Calculated properties

Sc$_{2}$SeO$_{5}$ (space group Aem2, orthorhombic)
functional: r²SCAN+D3(BJ)
atomic volume: 12.2 A^3/atom

IrBaCs$_{2}$O$_{4}$ (space group I$\bar{4}$m2, tetragonal)
functional: HSE06 hybrid DFT
remark: not the ground state
heat of formation: -1.46 eV atom⁻¹

C3H12AlN (space group R3m), +3.6% biaxial strain in the (11-20) plane
functional: r²SCAN+D3(BJ)
theoretical minimum vertical band gap: 5.918 eV

Al$_{2}$Ga$_{2}$ZnMgO$_{8}$ (space group Imm2, orthorhombic), -1.5% (001) biaxial strain, out-of-plane dimension fixed
functional: r2SCAN meta-GGA
remark: doubtful
hole effective mass (harmonic mean over directions): 2.206 m₀